Task: estimate the GGA-PBEsol result for the (010) facet of HfNb₄C₃NH in Cm.
Answer: surface formation energy 1.94 J m-2

Task: estimate the derived from a search for surface states (r²SCAN+rVV10) result for Cd₄Te₃Se in Pmm2 (remark: may differ on a face or cut of like energy).
Answer: surface band gap as a percentage of the bulk gap at the semi-local level 100 %